{"compound": "interstitial fluorine in amorphous indium gallium zinc oxide (In:Ga:Zn = 1:3:2)", "system": "averaged over sites", "method": "HSE06 + transition-state theory with r2SCAN prefactors", "remark": "a learned potential made the glass; not checked against measurements; a lower hop is often missed; one hop doesn't show how mobile it is", "log₁₀(k/s⁻¹) for the lowest-barrier F hop to another site, q = -1, 100 °C": -2.3, "log₁₀(k/s⁻¹) for the lowest-barrier F hop to another site, q = -1, 250 °C": 2.1, "log₁₀(k/s⁻¹) for the lowest-barrier F hop to another site, q = -1, 400 °C": 4.5}
{"compound": "3C-SiC", "space_group": "F-43m", "system": "W on Si's site, 3C polytype, charge +1, spin 1/2, about D2d symmetry, nucleus: Si with 4 C at 1.87 to 1.90 Å, 3.13 Å from the atom with the most spin, mean of 8 alike", "method": "r2SCAN on HSE06 geometries", "remark": "the isotropic part lacks core polarization", "isotropic hyperfine interaction with the ²⁹Si nucleus [MHz]": -49.0, "b(²⁹Si) (A∥ = a + 2b) [MHz]": -3.01}
{"compound": "a-InGaZnO4 (cooling rate 3 K/ps)", "system": "Ga atom (neighbours O at 1.80, 1.82 and 1.83 Å; nearest metal Ga at 2.59 Å; 1.74 Å from the defect) at an O vacancy holding one H (charge 0; as H on metal; the missing O was bonded to 3 Ga; nearest metals Ga at 1.7 Å, Ga at 1.9 Å, Ga at 2.2 Å, Ga at 3.0 Å and Zn at 3.4 Å)", "method": "r²SCAN", "remark": "not checked against measurements; a learned potential made the glass; this method's Ga and In couplings were 30 to 70% too small in two measured radicals; the isotropic part lacks core polarization; this form is never the stable one in HSE06", "⁶⁹Ga isotropic hyperfine coupling constant [MHz]": 549, "principal ⁶⁹Ga hyperfine coupling constant of smallest magnitude [MHz]": 498, "intermediate-magnitude ⁶⁹Ga A-tensor principal component [MHz]": 503, "principal value of A(⁶⁹Ga) with the largest magnitude [MHz]": 646}
{"compound": "amorphous In-Ga-Zn oxide (In:Ga:Zn = 1:2:1)", "system": "Ga atom (with a share of the trapped electrons; neighbours O at 1.88, 1.89 and 1.92 Å; nearest metal Zn at 2.35 Å; 3.81 Å from the defect) at interstitial H (charge -1; as a hydroxyl; nearest metals Ga at 2.2 Å, Zn at 2.4 Å, Zn at 2.5 Å, Ga at 2.5 Å and Zn at 2.6 Å)", "method": "HSE06 on r2SCAN geometries", "remark": "such values missed their lab check; a learned potential made the glass; metals trap two of the electrons, and in HSE06 such forms are almost never as stable as charge +1; includes a lasting rearrangement of the glass", "nuclear quadrupole coupling constant C_Q of ⁷¹Ga [MHz]": -22.3, "EFG tensor asymmetry": 0.46}